Computed values

Task: estimate the r2SCAN+rVV10 result for I41/amd TiO2(101) with a Pnnm Pd2B(101) overlayer.
Answer: shortest nearest-neighbour distance across the interface 1.35 Å and interfacial dipole shift 0.04 eV

Q: What does r2SCAN+rVV10 give for R-3m SmSI(0001) with a P6/mmm BaAg5(0001) overlayer?
A: The shortest nearest-neighbour distance across the interface is 3.25 Å and the interfacial dipole shift is -0.71 eV.

Task: estimate the r2SCAN+rVV10 result for Ia-3 Gd2O3(110) with a Fm-3m DyH2(110) overlayer.
Answer: shortest nearest-neighbour distance across the interface 2.17 Å and interfacial dipole shift 0.66 eV

Q: What does r2SCAN+rVV10 give for P-1 Te3SeO8(001) with an I4/mmm VNi3(112) overlayer?
A: The shortest nearest-neighbour distance across the interface is 1.74 Å and the interfacial dipole shift is 0.29 eV.